Calculated properties

crystal	space group	method	result
LuAgTe2	P-421m	r²SCAN+rVV10	nearest neighbours (Ag–Te) 2.85 Å; nearest neighbours (Lu–Te) 2.99 Å
In12RuLa4	Im-3m, no. 229	r2SCAN	nearest neighbours (Ru–In) 2.68 Å; nearest neighbours (In–In) 3.19 Å; nearest neighbours (La–In) 3.39 Å